r2SCAN (VASP) run on Al in Fm-3m, #225, substitutional Mo solute on the Al site at a coherent (111) twin boundary finished: defect relaxation volume away from the fault, in the bulk-like region = -2.5 Å3
r²SCAN run on amorphous In-Ga oxide (In:Ga = 3:1), In atom (bonded to 6 O; 3.60 Å from the defect) at an O vacancy holding one H (charge -1; as H on metal; the missing O was bonded to 4 In; nearest metals Ga at 1.6 Å, In at 2.2 Å, In at 2.3 Å, In at 2.6 Å and In at 3.7 Å) (remark: not checked against measurements; a learned potential made the glass; it may ionize in a larger cell; metals trap two of the electrons, and in HSE06 such forms are almost never as stable as charge +1; without the cell's charged background, about 0.2 eV higher per unit of positive charge; with the core hole its sign may differ) finished: In 1s XPS binding energy shift (initial-state approximation) referenced to the mean of all In sites in the defect-free film = 0.11 eV, initial-state In 1s core-level binding energy shift relative to the same atom in the defect-free structure = 0.06 eV